First-principles data

Ni2Si in Pnma, Br trapped at a vacancy of Si | r²SCAN+rVV10 on rescaled r²SCAN geometries (remark: not checked against measurements; the whole cell distorts with the interstitial, so it may depend much on the cell's size; the small cell strains the interstitial, raising its energy) | log10 of the vacancies per host atom needed to trap half of the Br (100 °C): -71.9 | log10 of the vacancies per host atom needed to trap half of the Br (400 °C): -39.9 | log10 of the vacancies per host atom needed to trap half of the Br (800 °C): -25.0